Calculated properties

silicon-I, V_Si-In_Si associate, charge 0, spin 1/2, about C2h symmetry, nucleus: In with 6 Si at 2.85 to 2.87 Å, part of the defect, 2.85 Å from the atom with the most spin / HSE06 hybrid DFT (remark: sensitive to the k-mesh) / ∫(ρ↑ − ρ↓) dV over the atom's Voronoi cell -0.012 electrons / net s-electron spin within the atom's projector augmented-wave sphere -0.016 electrons / l = 1 component of the spin population in the atom's PAW sphere -0.033 electrons / atomic d spin population ρd (PAW sphere) 0.046 electrons
amorphous Na₂Si₂O₅ with one added K atom, charge q = +1, average of all cells / DD-PBE0 on r2SCAN geometries (remark: not checked against measurements; a learned potential made the glass) / effective migration barrier over 10 Å, measured from the lowest site 1.03 eV
gaseous PdO2, name: palladium dioxide / ωB97M-V//ωB97X-D3(BJ) (remark: a ground state's spin is unsure; spin-contaminated) / weight of O-centered 2p orbitals in the vertical-ionization hole orbital 86 % / weight of Pd-centered 4d orbitals in the vertical-ionization hole orbital 13 % / rms radius of the hole orbital for vertical ionization 1.2 angstrom
the reaction Mo(HF)NF4* → MoNF4* + HF* on Mo/N-terminated β-Mo2N(001) / harmonic transition-state theory on RPBE//rev-vdW-DF2 / base-10 logarithm of the forward reaction rate constant in s⁻¹ at 200 °C 13.0 / base-10 logarithm of the forward reaction rate constant in s⁻¹ at 300 °C 13.1 / base-10 logarithm of the forward reaction rate constant in s⁻¹ at 400 °C 13.1 / 300 °C reverse rate constant per site at unit coverages, log10(k/s⁻¹) -2.8